Calculated properties

Compound & Space group & Case & Method & Remark & Result \\
\hline
hydroxylated MgO(111) surface with 13.1 bridging OH groups per nm² & - & surface Mg atom (bonded to 6 O; 1.1 Å below the surface's top heavy atom; one of 12 alike) & r2SCAN on r2SCAN+rVV10 geometries & - & Bader charge of Mg (ground state) 1.67 e; Bader charge of Mg (with the core hole, counting its charge) 2.32 e \\
α-quartz SiO2 & P3221 & Mg on Si's site next to a vacancy of O, charge -2, atom: Mg with 3 O at 1.90 Å, part of the defect & r²SCAN & the vacancy's electrons may be shared out unevenly & Bader charge of Mg (ground state) 1.64 e \\